Formula  Case  Functional  Remark  Result
gas-phase reaction Mg(iPr-amd)2 + H2O → Mg(OH)(iPr-amd) + HiPr-amd  iPr-amd: N,N'-diisopropylacetamidinato  ωB97M-V//PBE0-D3(BJ)  not checked against measurements  ΔH$_{rxn}$ at 298 K 57.0 kJ mol⁻¹; reaction Gibbs free energy at 298 K and 1 bar 37 kJ mol⁻¹; reaction Gibbs free energy at 500 K and 1 bar 22 kJ mol⁻¹; reaction Gibbs free energy at 700 K and 1 bar 5 kJ mol⁻¹
gas-phase reaction Zr(NMe2)4 + H2O → Zr(NMe2)3(OH) + HNMe2  -  ωB97M(2)//PBE0-D3(BJ)  not checked against measurements  ΔH$_{rxn}$ at 298 K -61.7 kJ mol⁻¹
gas-phase reaction Mo(OMe)6 + H2O → Mo(OH)(OMe)5 + MeOH  -  ωB97M(2)//PBE0-D3(BJ)  not checked against measurements  ΔH$_{rxn}$ at 298 K 17.8 kJ mol⁻¹
gas-phase reaction BCl2(OtBu) → BCl2(OH) + Me2C=CH2  -  ωB97M-V//PBE0-D3(BJ)  not checked against measurements  ΔH$_{rxn}$ at 298 K 61.4 kJ mol⁻¹; reaction Gibbs free energy at 298 K and 1 bar 7 kJ mol⁻¹; reaction Gibbs free energy at 500 K and 1 bar -31 kJ mol⁻¹; reaction Gibbs free energy at 700 K and 1 bar -69 kJ mol⁻¹
the gas-phase ligand exchange Zn(CH3)2 + Si2H6 → ZnH(CH3) + CH3SiH2SiH3  -  PW6B95-D3(BJ)//ωB97X-D3(BJ)  not checked against measurements  Δ$_r$H(298 K) -10.8 kJ mol⁻¹
the gas-phase reaction Al(CH3CH(CH2)CH3)2(N(CH3)2) → AlH(CH3CH(CH2)CH3)(N(CH3)2) + CH3C(CH2)CH3  -  optB88-vdW//PBE0-D3(BJ)  the same calculation in ωB97M-V missed its lab check  Δ$_r$H(298 K) 92.4 kJ mol⁻¹
gas-phase reaction Pt(CH3)3Cp → Pt(CH3)3 + Cp  -  PBE0-D3(BJ)  not checked against measurements  Δ$_r$H(298 K) 296.9 kJ mol⁻¹; ΔS$_{rxn}$ (298 K, 1 bar) 209 J/(mol K)
gas-phase reaction HfF4 → HfF3 + F  -  r2SCAN+rVV10//PBE0-D3(BJ)  not checked against measurements  Δ$_r$H(298 K) 664.5 kJ mol⁻¹
gas-phase reaction Mo((CH3)3CN)2(N(CH3)2)2 → MoH((CH3)3CN)2(N(CH3)2) + CH3NCH2  -  PBE0-D3(BJ)  not checked against measurements  Δ$_r$H(298 K) 162.1 kJ mol⁻¹; ΔS$_{rxn}$ (298 K, 1 bar) 173 J/(mol K)
the gas-phase ligand exchange B(CH3)3 + AlCl3 → BCl(CH3)2 + Al(CH3)Cl2  -  ωB97M-V//ωB97X-D3(BJ)  not checked against measurements  Δ$_r$H(298 K) 40.1 kJ mol⁻¹; ΔG$_r$ at 1 bar and 100 °C 30.6 kJ mol⁻¹; ΔG$_r$ at 1 bar and 200 °C 28.0 kJ mol⁻¹; ΔG$_r$ at 1 bar and 300 °C 25.3 kJ mol⁻¹; ΔG$_r$ at 1 bar and 400 °C 22.5 kJ mol⁻¹
exchange reaction HfI4(g) + AlCl3(g) → HfClI3(g) + AlCl2I(g)  -  r2SCAN-D4//ωB97X-D3(BJ)  not checked against measurements  Δ$_r$H(298 K) -4.4 kJ mol⁻¹
the gas-phase reaction La(NEt2)3 → LaH(NEt2)2 + EtN=CHMe  -  PBE0-D3(BJ)  not checked against measurements  ΔH$_{rxn}$ at 298 K 182.0 kJ mol⁻¹; ΔS$_{rxn}$ at 298 K and 1 bar 200 J/(mol K)
gas-phase reaction Mo(NtBu)2H(StBu) → Mo(NtBu)2 + tBuSH  -  r2SCAN-D4//PBE0-D3(BJ)  not checked against measurements; a ground state's spin is unsure  ΔH$_{rxn}$ at 298 K 300.8 kJ mol⁻¹
gas-phase reaction AlBr2I → AlBrI + Br  -  PBE0-D3(BJ)  not checked against measurements  Δ$_r$H(298 K) 391.7 kJ mol⁻¹; ΔS$_{rxn}$ (298 K, 1 bar) 139 J/(mol K)
the gas-phase ligand exchange SiCl4 + SiH2I2 → SiCl3I + SiH2ClI  -  PBE0-D3(BJ)//ωB97X-D3(BJ)  not checked against measurements  Δ$_r$H(298 K) 6.5 kJ mol⁻¹
the gas-phase ligand exchange Pt(CH3)3Cp + BH3 → PtH(CH3)2Cp + BH2CH3  -  PBE0-D3(BJ)//ωB97X-D3(BJ)  not checked against measurements  Δ$_r$H(298 K) -74.2 kJ mol⁻¹